PBEsol ΔSCF on r²SCAN+rVV10 geometries run on HfO2(-111) (monoclinic, clean surface), C atom (in C4F5; bonded to 2 C and F) of reacted hexafluorobutadiene (split into C4F5 (on Hf and O) and F (on Hf)), adsorbate coverage of 0.76 per nm² (remark: its lab check passed, but had no case like this; other products may be lower; less sure, as electrons probably drifted into a level that the hole pulls down) finished: C 1s core-level binding energy (CLBE, from the surface's pre-adsorption vacuum level, aligned to one measured peak) = 293.23 eV
RPBE ΔSCF on r²SCAN+rVV10 geometries run on bare W(110), C atom (in C6H15O3Si; bonded to 3 H and C; one of 3 alike) of reacted Si(OEt)4 (split into C6H15O3Si (on W) and C2H5O (on W)), coverage 0.88 per nm² (remark: its lab check passed, but had no case like this; other products may be lower) finished: C 1s BE (vs. EF, one-point calibration to experiment) = 284.94 eV
HSE06 ΔSCF on r²SCAN+rVV10 geometries run on a-SiO2 functionalized with OH at 4.1 groups/nm², C atom (in a molecule with no bond to the surface; bonded to 2 H, C and S) of intact adsorbed EtSH, adsorbate coverage of 0.69 per nm² (remark: its lab check passed, but had no case like this; one small patch, and a learned potential made the glass; the surface is metastable, as it has a lower form) finished: C 1s core-level binding energy (CLBE, from the surface's pre-adsorption vacuum level, aligned to one measured peak) = 291.08 eV
PBEsol ΔSCF on r²SCAN+rVV10 geometries run on (2×2)-O/Ru(0001) (0.25 ML, hcp hollow), C atom (bonded to 3 H and Si; one of 3 alike) of intact adsorbed trimethyl(pyrrolidino)silane, adsorbate coverage of 0.99 per nm² (remark: its lab check passed, but had no case like this; the hole is probably overscreened in this small cell; a charge-transfer final state, so the main line may lie higher) finished: C 1s BE (vs. EF, one-point calibration to experiment) = 284.66 eV
PBEsol ΔSCF on r²SCAN+rVV10 geometries run on clean (100) surface of silicon with p(2×2) ordering of buckled dimers, C atom (bonded to H, N and 2 C; one of 2 alike) of intact adsorbed SiH3(NiPr2), adsorbate coverage of 0.85 per nm² (remark: its lab check passed, but had no case like this; at best metastable, as a reacted form is lower) finished: C 1s core-level binding energy (CLBE, from the surface's pre-adsorption vacuum level, aligned to one measured peak) = 291.14 eV
r²SCAN ΔSCF on r²SCAN+rVV10 geometries run on bare (111)-oriented copper surface, C atom (bonded to H and 2 C; one of 5 alike) of intact adsorbed PhSH, adsorbate coverage of 1.14 per nm² (remark: its lab check passed, but had no case like this) finished: C 1s BE (vs. EF, one-point calibration to experiment) = 284.58 eV
RPBE ΔSCF on r²SCAN+rVV10 geometries run on bare (111)-oriented iridium surface, C atom (in C14H17Ru; bonded to H, 2 C and Ru, and to Ir of the surface) of the adsorbed product of the step Ru(EtCp)2 → C14H17Ru* + H* (Ru(EtCp)2 dissociates at a C-H bond of an ethyl's CH3), adsorbate coverage of 0.98 per nm² (remark: its lab check passed, but had no case like this; the product may have lower forms) finished: C 1s BE (vs. EF, one-point calibration to experiment) = 284.55 eV
PBEsol ΔSCF on r²SCAN+rVV10 geometries run on NH2/NH-terminated β-Si3N4(0001) with 6.0 NH2 nm⁻² and 6.0 NH nm⁻², C atom (in C2H10HfN3; bonded to 3 H and N; one of 2 alike) of the adsorbed product of the step N-Hf(NH2)(NMe2)2* + NH3 → N-Hf(NH2)2(NMe2)* + HNMe2 (earlier: Hf(NMe2)4 binds at N-H and loses NMe2 as HNMe2, then NH3 replaces the grafted group's NMe2 with NH2, releasing HNMe2), adsorbate coverage of 0.67 per nm² (remark: its lab check passed, but had no case like this; the product may have lower forms) finished: C 1s core-level binding energy (CLBE, from the surface's pre-adsorption vacuum level, aligned to one measured peak) = 289.12 eV
r²SCAN ΔSCF on r²SCAN+rVV10 geometries run on bare (111)-oriented rhodium surface, C atom (bonded to H, 2 C and Co; one of 5 alike) of intact adsorbed CoCp(CO)2, adsorbate coverage of 1.01 per nm² (remark: its lab check passed, but had no case like this; at best metastable, as a reacted form is lower) finished: C 1s BE (vs. EF, one-point calibration to experiment) = 284.16 eV
HSE06 ΔSCF on r²SCAN+rVV10 geometries run on bare α-Al2O3 (0001) substrate, C atom (in C3H5O2; bonded to 2 O and C) of reacted EtCOOH (split into C3H5O2 (on Al) and H (on O)), adsorbate coverage of 0.73 per nm² (remark: other products may be lower; less sure, as electrons probably drifted into a level that the hole pulls down) finished: C 1s core-level binding energy (CLBE, from the surface's pre-adsorption vacuum level, aligned to one measured peak) = 294.09 eV
r²SCAN ΔSCF on r²SCAN+rVV10 geometries run on adsorbate-free (111) surface of CoSi2 with Si/Co/Si as its top three atomic layers, C atom (bonded to H and 2 O) of intact adsorbed HCOOH, adsorbate coverage of 0.91 per nm² (remark: its lab check passed, but had no case like this; at best metastable, as a reacted form is lower) finished: C 1s BE (vs. EF, one-point calibration to experiment) = 287.47 eV
HSE06 ΔSCF on r²SCAN+rVV10 geometries run on gaseous trichloro(propyl)silane (Si(nPr)Cl3), C atom (bonded to 2 H and 2 C), isolated-molecule calculation finished: carbon 1s ionisation energy referred to the vacuum level and calibrated against one measured line = 291.04 eV, XPS chemical shift of C 1s vs. C bonded to 4 H in CH4(g) = 0.20 eV
r²SCAN ΔSCF on r²SCAN+rVV10 geometries run on pristine TiN(100), C atom (bonded to 2 H, C and Al; one of 2 alike) of intact adsorbed AlEt3, adsorbate coverage of 0.86 per nm² (remark: its lab check passed, but had no case like this; the hole is probably overscreened in this small cell) finished: C 1s BE (vs. EF, one-point calibration to experiment) = 284.57 eV
r²SCAN ΔSCF on r²SCAN+rVV10 geometries run on half-monolayer (2×1) phase of O in triply coordinated sites on Mo(110), C atom (in C11H13Hf; bonded to 3 H and Hf) of reacted HfCp2Me2 (split into C11H13Hf (on O) and CH3 (on Mo)), adsorbate coverage of 0.89 per nm² (remark: its lab check passed, but had no case like this; other products may be lower) finished: C 1s BE (vs. EF, one-point calibration to experiment) = 282.72 eV
r²SCAN ΔSCF on r²SCAN+rVV10 geometries run on hydroxylated wurtzite ZnO(0001) (5.6 bridging OH/nm²), C atom (in C2H5S; bonded to 3 H and C) of reacted EtSH (split into C2H5S (on Zn) and H (on O)), adsorbate coverage of 0.92 per nm² (remark: its lab check passed, but had no case like this; the slab has an unscreened polarization field; the slab's own field lowers the top's lines by roughly 0.2 eV against the substrate's; other products may be lower) finished: C 1s core-level binding energy (CLBE, from the surface's pre-adsorption vacuum level, aligned to one measured peak) = 288.55 eV
PBEsol ΔSCF on r²SCAN+rVV10 geometries run on pristine RuAl(110), C atom (bonded to O and Co, and to 2 Ru and Al of the surface; one of 2 alike) of intact adsorbed CoCp(CO)2, adsorbate coverage of 1.00 per nm² (remark: its lab check passed, but had no case like this) finished: C 1s BE (vs. EF, one-point calibration to experiment) = 285.57 eV
PBEsol ΔSCF on r²SCAN+rVV10 geometries run on surface-hydroxylated m-ZrO2(-111) (4.5 OH_br/nm²), C atom (in C2H3O2; bonded to 3 H and C) of reacted acetic acid (split into C2H3O2 (on Zr) and H (on O)), adsorbate coverage of 0.75 per nm² (remark: its lab check passed, but had no case like this; other products may be lower) finished: C 1s core-level binding energy (CLBE, from the surface's pre-adsorption vacuum level, aligned to one measured peak) = 290.03 eV
RPBE ΔSCF on r²SCAN+rVV10 geometries run on gaseous triethylaluminium (AlEt3), C atom (bonded to 2 H, C and Al; one of 3 alike), isolated-molecule calculation (remark: its lab check passed, but lacked some of these elements) finished: carbon 1s ionisation energy referred to the vacuum level and calibrated against one measured line = 289.33 eV, XPS chemical shift of C 1s vs. C bonded to 4 H in CH4(g) = -1.51 eV
RPBE ΔSCF on r²SCAN+rVV10 geometries run on gaseous isobutene, C atom (bonded to 2 H and C), isolated molecule finished: carbon 1s ionisation energy referred to the vacuum level and calibrated against one measured line = 289.74 eV, XPS chemical shift of C 1s vs. C bonded to 4 H in CH4(g) = -1.10 eV
PBEsol ΔSCF on r²SCAN+rVV10 geometries run on bare amorphous InGaZnO4, C atom (bonded to H and 2 C; one of 6 alike) of intact adsorbed MgCp2, coverage 0.86 per nm² (remark: its lab check passed, but had no case like this; one small patch, and a learned potential made the glass; partly dissociated, with a bond stretched by over 18%; at best metastable, as a reacted form is lower) finished: C 1s core-level binding energy (CLBE, from the surface's pre-adsorption vacuum level, aligned to one measured peak) = 289.58 eV